Calculations on an O atom (bonded to 1 In and 2 Ga; to 2 In and 2 Ga without the defect; 3.79 Å from the defect) at interstitial H (charge -1; as a hydroxyl; nearest metals Ga at 2.2 Å, In at 2.6 Å, In at 2.6 Å, Zn at 2.9 Å and In at 3.4 Å) in InGaZnO$_{4}$ quenched into the amorphous state at 270 K ps⁻¹ with r2SCAN (remark: not checked against measurements; a learned potential made the glass; it may ionize in a larger cell; metals trap two of the electrons, and in HSE06 such forms are almost never as stable as charge +1; without the cell's charged background, about 0.2 eV higher per unit of positive charge; with the core hole its sign may differ) yield an initial-state O 1s core-level binding energy shift relative to the O average in the defect-free film of -0.18 eV and a ΔE$_{B}$(O 1s, initial state) with respect to the same site in the defect-free cell of -0.20 eV.